Calculated properties

We ran rev-vdW-DF2 on the band of the O-H stretch of weakly hydrogen-bonded OH bonded to Si (the higher in wavenumber of 2 such; 2 modes per cell) at the reacting site before the step O-H* + Si(nPr)Cl3 → O-SiCl3* + C3H8 on SiO2(101) (α-cristobalite, 4.9 single silanols/nm²) (1.6 nm² surface cell) (remark: such values missed their lab check in r2SCAN+rVV10) and found that its harmonic freq. (intensity-weighted avg.) is 3622 cm⁻¹.